Simulation summary

* MnPbRbBr$_{5}$ (C2/c): r2SCAN+U+rVV10 mean atoms-in-molecules (AIM) charge on Rb 0.87 e, mean atoms-in-molecules (AIM) charge on Pb 1.22 e, mean atoms-in-molecules (AIM) charge on Mn 1.32 e, mean atoms-in-molecules (AIM) charge on Br -0.68 e
* ScBiLaO$_{2}$ (Cmcm): DFT (r2SCAN) mean atoms-in-molecules (AIM) charge on La 1.94 e, mean atoms-in-molecules (AIM) charge on Bi -1.16 e, mean atoms-in-molecules (AIM) charge on Sc 1.97 e, mean atoms-in-molecules (AIM) charge on O -1.37 e
* Na3LaCe2S6 (C2/m): r2SCAN+rVV10 magnetic moment per atom 0.17 μB per atom
* Sc2IrGa8 (P4/mmm): DFT (r2SCAN) ħω_p 5.14 eV, rms Fermi velocity ⟨v_F²⟩^(1/2) 7.41 ×10⁵ m/s, product of electrical resistivity ρ and carrier mean free path λ 14.5 ×10⁻¹⁶ Ω m², lowest free-carrier plasma energy 4.14 eV, largest principal plasma frequency 5.58 eV, product of bulk resistivity and mean free path (ρ$_{0λ}$) along the optimal axis 12.7 ×10⁻¹⁶ Ω m²
* Cs3Mn2Br7 (I4/mmm): r2SCAN+U+rVV10 hull distance 14 meV atom⁻¹, theoretical density 4.34 g/cm³
* GaAuSb (P-1): DFT (r2SCAN) Au-5d N(E$_{F}$) per eV per Au atom 0.080, Ga-4s N(E$_{F}$) per eV per Ga atom 0.097, Ga-4p N(E$_{F}$) per eV per Ga atom 0.25, Sb-5s N(E$_{F}$) per eV per Sb atom 0.040, Sb-5p N(E$_{F}$) per eV per Sb atom 0.37
* CuCaSrGe$_{3}$ (Fmmm): DFT (r2SCAN) absolute value of eQV_zz/h at the calcium nucleus 0.337 MHz, highest NQR transition frequency for Ca 0.070 MHz, EFG V$_{zz}$ (Cu) 4.18 ×10²¹ V/m², Cu-site field-gradient asymmetry parameter 0.03, absolute value of eQV_zz/h at the copper nucleus 22.3 MHz, highest NQR transition frequency for Cu 11.1 MHz
* Nb$_{2}$ZrBaO$_{8}$ (P-3m1): DFT (r2SCAN) O 2p electron count per atom (filled states) 4.9, occupied O 2p band centre relative to the VBM -1.59 eV
* HfCoZn2 (Pmmn): DFT (r2SCAN) Hf-5d N(E$_{F}$) per eV per Hf atom 0.61, Co-3d N(E$_{F}$) per eV per Co atom 0.67, Zn-3d N(E$_{F}$) per eV per Zn atom 0.013
* AuMo$_{2}$Ta$_{3}$ (P4/mmm): DFT (r2SCAN) bare conduction-electron plasma energy E$_{p}$ 4.57 eV, minimum unscreened plasma energy over polarizations 4.42 eV, lowest plasmon energy 14.98 eV, solar absorptivity of the opaque material 41 %, visible transmittance T$_{vis}$ at a film thickness of 10 nm 15 %, hyperbolic window width 0.00 eV
* NiIr2Cu (I-4m2): DFT (r2SCAN) magnetic moment per atom 0.00 μB per atom
* ErPm$_{3}$Tl$_{4}$S$_{8}$ (R-3m): hybrid DFT (HSE06) (remark: 4f levels left out) theoretical fundamental gap including spin–orbit effects 2.07 eV